We ran r2SCAN on LiYbTe2 in R-3m, No. 166 and found that its volume is 27.9 Å³/atom. When Mg2AgO6I in R3, No. 146 (ordered R3 structure with 25% unlike-atom pairs) is calculated with PBEsol, the energy relative to the R3 order with 100% unlike pairs is 42.44 meV/atom. We ran PBEsol on PdAu2 in Cmcm, No. 63 and found that its volume is 16.1 Å³/atom. We ran r2SCAN on CsRb3S2 in P-4m2, No. 115 and found that its elastic Debye temperature is 144.0 K. We ran r2SCAN+D3(BJ) on C12H16NiO2S8 in P-1, No. 2 (under 4 GPa pressure) and found that its calculated smallest direct gap is 0.515 eV. We ran r2SCAN+D3(BJ)-ATM on C10H8N2S2 in P2_1/c, No. 14 (under 3 GPa pressure) (remark: doubtful) and found that its hole mass (harmonic mean over directions) is 1.298 m_e. When OsAl2B2 in P4/mbm, No. 127 is calculated with r2SCAN, the elastic constant C33 is 427.8 GPa, the elastic constant C44 is 75.47 GPa, the Poisson's ratio (Hill average) is 0.265, the longitudinal speed of sound in a polycrystal is 7.006 km/s, the transverse speed of sound in a polycrystal is 3.962 km/s and the elastic Debye temperature is 601.2 K. When Zr2MoGe2 in P4/mbm is calculated with PBEsol, the volume is 17.4 Å³/atom. We ran r2SCAN+rVV10 on Sr2Pb4O4BrCl3 in P1, No. 1 ((001)-plane biaxial strain: -3%) and found that its hole mass (harmonic mean over directions) is 2.058 m_e, its energy relative to the unstrained cell is 8.605 meV/atom and its mean in-plane stress, positive in tension is -1.844 GPa. When BaCa3S4 in P4/mmm, No. 123 is calculated with HSE06, the calculated band gap is 3.10 eV. We ran r2SCAN+rVV10 on TiTaFeCo in F-43m and found that its volume is 13.7 Å³/atom. When Zr2Ir2Zn in P4/mbm is calculated with r2SCAN (remark: doubtful), the volume is 18.3 Å³/atom.